HISS run on monoclinic CrGeF4 [C2/c, No. 15], at 3 GPa finished: magnetic moment per atom = 0.7 μB/atom
r2SCAN run on tetragonal Sc5Co4Ga [P4/mmm, No. 123], +0.8% strain applied along the [100] axis finished: magnetic moment per atom = 0.2 μB/atom